Crystal, Space group, Functional, Result
CsRb2K2LiBi2, R-3m, MACE-MPA-0 (machine-learned potential), G_VRH 5.30 GPa; aggregate Young's modulus Y (VRH) 13.92 GPa; elastic modulus C11 21.63 GPa; elastic modulus C12 8.84 GPa; elastic modulus C13 5.05 GPa; elastic modulus C33 31.32 GPa
Pb2Zr3O8, "C2/m, No. 12", LC-ωPBE, "G_VRH 30.54 GPa; aggregate Young's modulus Y (VRH) 76.43 GPa; ω_max(Γ) of the simulation cell 667.2 cm^-1; Poisson's ratio νH in the Hill approximation 0.251; speed of sound (longitudinal, polycrystalline) 3.807 km s⁻¹; transverse sound velocity vt of the polycrystalline aggregate 2.194 km s⁻¹"
ZrNb3Ta2Au4, "Amm2, No. 38", PET-MAD-S 1.6 (machine-learned potential), "G_VRH 53.35 GPa; aggregate Young's modulus Y (VRH) 142.9 GPa; ω_max(Γ) of the simulation cell 190.8 cm^-1; energy of mixing ΔE_mix (reference states: Nb2TaAu2 and Zr2TaAu2, both in space group I4/mmm) -5.403 meV/atom; Poisson's ratio νH in the Hill approximation 0.339; speed of sound (longitudinal, polycrystalline) 3.965 km s⁻¹"
BaSr2In3Sn3H3, "R3, No. 146", PET-OMAD-S (machine-learned potential), "G_VRH 19.92 GPa; aggregate Young's modulus Y (VRH) 50.39 GPa; ω_max(Γ) of the simulation cell 1062 cm^-1; energy of mixing ΔE_mix (reference states: BaInSnH and SrInSnH, both in space group P3m1) 0.290 meV/atom; Poisson's ratio νH in the Hill approximation 0.265; speed of sound (longitudinal, polycrystalline) 3.287 km s⁻¹"